Ti3AlB (space group Pm-3m, No. 221) | mBEEF | formation energy from the elements -0.4 eV atom⁻¹